Crystal & Symmetry & System & Method & Remark & Result \\
\hline
RhNiCu$_{2}$(010) surface & #12 & slab thickness = 6.4 Å & HSE06 & - & near-Fermi-level density of states (DOS, window half-width ≈ 0.2 eV) 0.265 states/eV per atom; electron spin polarization in an energy window around E$_{F}$ -5.62 %; max. atomic spin moment m$_{s}$ 1.193 μ_B \\
Ag$_{2}$Sn & - & (100)-oriented slab, ca. 7 Å thick & PBEsol & - & near-Fermi-level density of states (DOS, window half-width ≈ 0.2 eV) 0.388 states/eV per atom \\
NbAuAl & P63/mmc & (11-20) surface, 8.8 Å film & HSE06 & - & near-Fermi-level density of states (DOS, window half-width ≈ 0.2 eV) 0.374 states/eV per atom \\
LaAg$_{3}$Zn$_{2}$(10$\bar{1}$0) surface & #194 & slab thickness = 7.9 Å & PBEsol & doubtful: the cells may differ in a second way, such as a distortion that only some of them made, so their differences needn't come from the stated change & near-Fermi-level density of states (DOS, window half-width ≈ 0.2 eV) 0.437 states/eV per atom \\
YAu$_{2}$Ga$_{2}$(100) surface & #139 & slab thickness = 6.0 Å & r2SCAN & - & near-Fermi-level density of states (DOS, window half-width ≈ 0.2 eV) 0.623 states/eV per atom \\
ScAg$_{8}$(110) surface & #139 & slab thickness = 12.2 Å & BLYP & - & near-Fermi-level density of states (DOS, window half-width ≈ 0.2 eV) 0.486 states/eV per atom \\
VRuIrGa & #216 & - & r2SCAN & - & near-Fermi-level density of states (DOS, window half-width ≈ 0.2 eV) 0.688 states/eV per atom; average v$_{F}$ 1.760 10⁵ m/s; electron spin polarization in an energy window around E$_{F}$ 96.79 %; max. atomic spin moment m$_{s}$ 1.080 μ_B \\
CaPuO$_{4}$ & #166 & - & HSE06 & doubtful & near-Fermi-level density of states (DOS, window half-width ≈ 0.2 eV) 0.182 states/eV per atom; electron spin polarization in an energy window around E$_{F}$ 100 % \\
Pt$_{2}$AuAg$_{3}$(0001) surface & #164 & slab thickness = 14.1 Å & HSE06 & doubtful & near-Fermi-level density of states (DOS, window half-width ≈ 0.2 eV) 0.306 states/eV per atom \\
Ba$_{3}$Cu$_{2}$Si$_{4}$(001) surface & #12 & slab thickness = 8.7 Å & r2SCAN & - & near-Fermi-level density of states (DOS, window half-width ≈ 0.2 eV) 0.699 states/eV per atom \\
ScZr$_{3}$Cu$_{4}$(110) surface & #123 & slab thickness = 9.1 Å & PBEsol & - & near-Fermi-level density of states (DOS, window half-width ≈ 0.2 eV) 1.062 states/eV per atom \\
MgCoGe(100) surface & #129 & slab thickness = 13.4 Å & HISS & - & near-Fermi-level density of states (DOS, window half-width ≈ 0.2 eV) 0.401 states/eV per atom \\
Ti$_{2}$Ga$_{5}$(100) surface & #127 & slab thickness = 18.1 Å & r2SCAN+SOC & - & near-Fermi-level density of states (DOS, window half-width ≈ 0.2 eV) 0.676 states/eV per atom \\
PtPdTeSe$_{3}$(010) surface & #7 & slab thickness = 12.0 Å & HSE06 & - & near-Fermi-level density of states (DOS, window half-width ≈ 0.2 eV) 0.169 states/eV per atom \\
Sr2CaAu & Pnma & (010) surface, 20.6 Å film & v2-sregTM & - & near-Fermi-level density of states (DOS, window half-width ≈ 0.2 eV) 0.950 states/eV per atom \\
Ti$_{3}$Zn$_{2}$O(001) surface & #213 & slab thickness = 10.1 Å & HISS & - & near-Fermi-level density of states (DOS, window half-width ≈ 0.2 eV) 0.393 states/eV per atom \\